CoNbO₄ (C2/m, no. 12) / PBE (remark: doubtful: it includes the strain energy of another functional's geometry) / energy of formation: -2.0 eV/atom
Nb₂O₅ (Cmmm, no. 65) / PBE / energy of formation: -2.6 eV/atom; vs measured: Nb2O5 (phase not stated): formation enthalpy -455.2 kcal/mol (298 K, combustion calorimetry)
PtCuAl₄ (R3̄m, no. 166) / AM05 (remark: doubtful: it includes the strain energy of another functional's geometry) / energy of formation: -0.5 eV/atom
ordered Hf₀.₁₂₅Zr₀.₈₇₅N (C2/m, no. 12) / r²SCAN+rVV10 (remark: doubtful: it includes the strain energy of another functional's geometry) / energy of formation: -2.1 eV/atom
Ga₃BNP₃ (Amm2, no. 38) / MACE-MPA-0 (machine-learned potential) / energy of formation: -0.2 eV/atom
In₃PAs₂ (P3m1, no. 156) / PET-OMAD-S (machine-learned potential) / energy of formation: -0.2 eV/atom
TiS2 (P-3m1), sheet, 1 layer / PBE+D3(BJ) / energy of formation: -1.3 eV/atom
GeO2 (P63/mmc) / rSCAN (remark: doubtful: it includes the strain energy of another functional's geometry) / energy of formation: -1.6 eV/atom; vs measured: GeO2 (phase not stated): formation enthalpy -580 kJ/mol, or -2.004 eV/atom (298 K)
CsLiAu₂S₂ (C2/m, no. 12) / PBE / energy of formation: -0.8 eV/atom
CaBaHfZrO₆ (Pm, no. 6) / PBEsol / energy of formation: -3.4 eV/atom
ordered Zr₀.₅Ti₀.₅Si₂ (P2₁/m, no. 11) / PET-MAD-S 1.6 (machine-learned potential) / energy of formation: -0.6 eV/atom
K₂TlLi₃I₃Br₃ (Cm, no. 8) / rev-vdW-DF2 (remark: doubtful: it includes the strain energy of another functional's geometry) / energy of formation: -1.6 eV/atom
Hf₂ZrS₅Se (Cm, no. 8), sheet, 1-layer-thick film / PET-OMat-S+D3(BJ) (machine-learned potential) / energy of formation: -1.5 eV/atom
Li₂BaGa₂ (I4/mmm, no. 139) / PET-OMat-S (machine-learned potential) / energy of formation: -0.3 eV/atom
Hf₂ZrTiN₄ (C2/m, no. 12) / r²SCAN+D3(BJ) (remark: doubtful: it includes the strain energy of another functional's geometry) / energy of formation: -2.0 eV/atom
ScGe2SbSe5 (P3m1), sheet, 1 layer / r2SCAN (remark: doubtful: it includes the strain energy of another functional's geometry) / energy of formation: -0.7 eV/atom
Hf2ZrSnO8 (Pmmm) / r²SCAN+rVV10 (remark: doubtful: it includes the strain energy of another functional's geometry) / energy of formation: -3.4 eV/atom
Ta₂NbCN₂ (Amm2, no. 38) / r²SCAN+rVV10 (remark: doubtful: it includes the strain energy of another functional's geometry) / energy of formation: -1.1 eV/atom
CsBSe₃ (P2₁/c, no. 14) / PBE (remark: doubtful: it includes the strain energy of another functional's geometry) / energy of formation: -0.6 eV/atom
SrPbGe₂O₆ (P4/mmm, no. 123) / MACE-MPA-0 (machine-learned potential) / energy of formation: -1.9 eV/atom
InGaNAs (R3m, no. 160) / LDA (remark: doubtful: it includes the strain energy of another functional's geometry) / energy of formation: 0.1 eV/atom
InGaPAs (R3m, no. 160) / PET-OMat-S+D3(BJ) (machine-learned potential) / energy of formation: -0.2 eV/atom
Sn₂GeN₄ (P2₁/m, no. 11) / r2SCAN / energy of formation: 0.1 eV/atom
B2CTe (R3m), sheet, 1 layer / PET-OMat-S (machine-learned potential) (remark: doubtful: it includes the strain energy of another functional's geometry) / energy of formation: 0.7 eV/atom